First-principles data

O3 Pb1 Zn2 (Immm), P = 10 GPa by DD-RSH-CAM+SOC -> calculated VBM–CBM gap 2.95 eV
BaAlGeH (P3m1), +0.5% uniaxial strain along [0001] by HSE06@PBE -> calculated VBM–CBM gap 1.15 eV
As1 Lu6 S4 (Cmcm) by BEEF-vdW -> calculated VBM–CBM gap 0.00 eV
Hf1 O10 V2 W1 (P4), P = 10 GPa by HSE06 hybrid DFT -> calculated VBM–CBM gap 2.44 eV
Fe2 Ni5 Pd5 (Pmm2), Pmm2-type order, 67% pairs of dissimilar atoms by BEEF-vdW -> calculated VBM–CBM gap 0.00 eV
In4 S3 Si1 (P2/c) by HISS+SOC -> calculated VBM–CBM gap 0.00 eV
Au1 O2 Sb1 (R-3m), at the lattice parameters of InSbO2 by r²SCAN+D3(BJ) -> calculated VBM–CBM gap 0.00 eV
Al2 Co2 Ir1 Mn2 Pd1 (P4mm) by optPBE-vdW -> calculated VBM–CBM gap 0.00 eV
Ge1 O4 Zr1 (C2/m) by r2SCAN meta-GGA -> calculated VBM–CBM gap 4.34 eV
Au1 La3 N3 (P4/mmm), +1.5% uniaxial strain parallel to [100] by HSE03+SOC -> calculated VBM–CBM gap 0.00 eV
C4H5NO4Se (P-1) by DD-PBE0 -> calculated VBM–CBM gap 5.62 eV
Ir1 Li1 Se2 (P-3m1), P = 4 GPa by LDA+SOC -> calculated VBM–CBM gap 0.52 eV
As1 B2 Ga2 N3 (P3m1), P = 2 GPa by HSE06 hybrid DFT -> calculated VBM–CBM gap 0.00 eV
Mg3 Se1 Sn1 Te3 (R3m) by GGA-PBEsol -> calculated VBM–CBM gap 0.18 eV
Al2 Au5 Ca2 (P4/mmm), under biaxial strain of -1% in the (100) plane by SG4 -> calculated VBM–CBM gap 0.00 eV
Lu3PdNi2 (P4/mmm), +2% biaxial strain in the (100) plane, other dimensions held by r2SCAN meta-GGA -> calculated VBM–CBM gap 0.00 eV